Calculated properties

At the PBEsol level, polar o-HfO2 co-doped on the cation sublattice with Y (6.25%) and Ta (6.25%) (stress-free, one quasi-random Hf28Y2Ta2O64 cell, uniform polarization reversal with the polar and spacer layers swapping roles) (remark: not checked against measurements) shows a relative energy of the reversed state (initial state = 0, dopants not redistributed) of -1.6 meV per formula unit and a switched charge density along c divided by two (Ps) of 53.9 μC/cm2.
At the B3LYP-D4/C-PCM with no outer waters level, aqueous [RuF(OH)4(H2O)]⁻ (octahedral, triplet) shows a highest ν_harm of 3803 cm-1.
According to HSE06, an interstitial hydrogen atom complexed with a zinc vacancy defect in ZnGaInO4 (P2/m) (with its cations ordered, net spin 1 μB at charge +2 and 0 μB at charge +1) (remark: such barriers missed their lab check, and real ones can be far lower) has a classical barrier for electron capture at charge state +2 (configuration-coordinate diagram) of 0.47 eV, an Eb (Marcus), electron capture, q = +2 of 0.84 eV, a classical hole-capture energy barrier from the crossing of the configuration-coordinate curves, initial charge +1 of 0.10 eV and an activation barrier for capture of a hole at charge +1, Marcus model of 0.11 eV.
According to rev-vdW-DF2, the reaction Ti(CH3CH(CH2)CH3)Cl3* → Ti(CH3C(CH2)CH3)Cl3* + H* on Al-terminated γ-TiAl(110) (remark: further bonds break past the saddle) has a TS C···H distance (bond cleavage) of 1.49 Å, a modulus of the imaginary harmonic frequency of the transition structure on a rigid slab of 490 cm-1, a Q_ads^TS (Bader, net) of -1.49 e and a ZPE difference between transition state and initial state of -0.13 eV.
According to r2SCAN+rVV10, one Ar atom in amorphous SiOCN with 11% H (modelled as Si40O40N18C10H14) (at one cell's lowest site, centred 2.72 Å from the nearest atom of the undisturbed glass, closest contact Ar to H 2.73 Å, at rest) (remark: the glass is a bond-switching model) has a Bader effective charge of argon of -0.01 e, a max. atomic displ. (host atoms) of 0.97 Å and a glass strain energy of -0.01 eV.
According to rev-vdW-DF2//PBE0-D3(BJ), the gas-phase reaction AlH(CH3)F → AlHF + CH3 (remark: not checked against measurements) has a heat of reaction, ΔH, at 298 K of 330.2 kJ/mol.
According to RPBE on rescaled rev-vdW-DF2 geometries, a single N-for-Sc substitution 4.9 Å under the mixed Al–Sc termination of Al3Sc(111) (N relaxes off the site) (remark: the same calculation in rev-vdW-DF2 missed its lab check on pure metals) has a reaction energy of N-for-Sc substitution by NH3 gas, with 3/2 H2(g) and solid Sc as by-products of 2.70 eV.
According to DD-r2SCAN, an interstitial tantalum atom in monoclinic HfO2 (net spin 1 μB at charge +2 and 0 μB at charge +1) (remark: such values missed their lab check) has a full width at half maximum of the emission band at 0 K for electron capture at charge +2 of 0.44 eV.
At the PBEsol + harmonic transition-state theory on rescaled r2SCAN geometries and vibrations level, H migration by the interstitial mechanism in Zr (P63/mmc) (no tunneling, in the fastest direction, nearly isotropic, under 1 bar of H2, as if the solution stayed dilute and no compound formed) (remark: the same calculation in r2SCAN missed its lab check on activation energies; beyond the dilute limit, so only a formal value) shows a log10 permeability in atoms/(m·s) at 100 °C of 20.8, a log10 permeability in atoms/(m·s) at 400 °C of 20.2 and a log10 permeability in atoms/(m·s) at 800 °C of 19.9.
At the rev-vdW-DF2 level, the elementary step C2H2_ads → 2 CH_ads at the Si-terminated tetragonal MoSi2(112) surface (remark: the surface itself rearranges) shows a TS bond distance of the cleaving C–C bond of 2.24 Å, a modulus of the imaginary harmonic frequency of the transition structure on a rigid slab of 154 cm-1, a Q_ads^TS (Bader, net) of -2.51 e and a ZPE difference between transition state and initial state of -0.08 eV.
At the RPBE//r2SCAN+rVV10 level, the reaction Ge2H6(g) + Cl* → GeH3* + GeH3Cl(g) (exchange with a surface group; the two bonds swap partners) at a surface Si atom on Cl-terminated Si(001)-(2×1) (2.36 nm² cell) (remark: not checked against measurements; includes a rearrangement after desorption) shows an Ea,overall incl. desorption (largest energy increase from any state to a later one) of 3.31 eV.
At the r2SCAN-D4//ωB97X-D3(BJ) level, the gas-phase dissociative ionization e⁻ + CoF(CO) → CoF⁺ + CO + 2 e⁻ (remark: not checked against measurements) shows a thermochemical threshold at 0 K of 11.27 eV.
At the rev-vdW-DF2 level, Pt(CH2)(CH3)* dissociation into Pt(CH3)* and CH2* on Pt(111) (remark: this method puts whole depositions too far uphill) shows a reaction energy with each species adsorbed separately of 0.39 eV.
At the CCSD(T)//ωB97X-D3(BJ) level, the splitting of a free SiHFClI molecule into neutral SiHFI and Cl fragments (remark: not checked against measurements) shows a D_0 of 4.74 eV.
At the CCSD(T)//ωB97X-D3(BJ) level, gaseous BFBr2 (name: dibromofluoroborane) (remark: not checked against measurements) shows an adiabatic electron affinity Eea of 0.50 eV and a first VDE of the corresponding monoanion of 1.92 eV.
According to HSE06-D3(BJ) on r2SCAN+rVV10 geometries, one NH3 molecule on free-standing graphene with a six-atom hole (one ring) (remark: r2SCAN+rVV10 missed its lab check on the few such cases measured; one such state, which may not be the lowest) has an energy relative to the free gas (dissociated and chemisorbed) of -8.27 eV.